Crystal, Space group, Method, Average DOS within approximately ±0.4 eV of the Fermi level [states/eV per atom], DOS spin polarization near EF [%], Largest on-site spin moment [μ_B]
Mg₄CeNdSi₄, "I4/mmm, #139", DFT-HSE06, 0.269, 2.90, 3.042